| compound | space group | theory | remark | density of states within about 0.4 eV of the Fermi energy [states/eV per atom] | spin polarization around the Fermi energy [%] | maximum local spin moment [μ_B] |
|---|---|---|---|---|---|---|
| MnFe2Rh9 | P4/mmm | PBEsol | not the ground state | 1.212 | 29.10 | 2.895 |